CaCuIn2 in Cmcm, under 2 GPa by HSE => theoretical energy band gap 0.00 eV